Crystal & System & Method & Result \\
\hline
N* on Ru(10$\bar{1}$0) & most favorable site, 1.4 N atoms nm⁻² & rev-vdW-DF2 & frozen-host frequency of the lowest-lying of the three vibrational modes of the nitrogen atom 383 cm^-1; N vib. freq. (fixed host, 2nd highest of 3 modes) 438 cm^-1; ν$_{max}$(N) (highest of 3 modes, fixed host) 552 cm^-1 \\
N/Rh(100) penetration TS & 1.7 × 10¹⁴ N atoms/cm², between the preferred subsurface site in the top 2.15 Å and the preferred site 2.15–4.3 Å deep & rev-vdW-DF2 & frozen-host vibration frequency of the nitrogen atom for the softer of its two modes transverse to the path 640 cm^-1; higher of the two N vibrational frequencies perpendicular to the path (host atoms fixed) 746 cm^-1 \\
transition state for diffusion of N into the Si-terminated tetragonal MoSi2(112) surface & adsorbed nitrogen at 4.8 atoms per nm² (4 per cell), only the most loosely bound atom going subsurface, between its most favorable sites on the surface and at most 2.15 Å below it & rev-vdW-DF2 & frozen-host vibration frequency of the nitrogen atom for the softer of its two modes transverse to the path 299 cm^-1; higher of the two N vibrational frequencies perpendicular to the path (host atoms fixed) 850 cm^-1 \\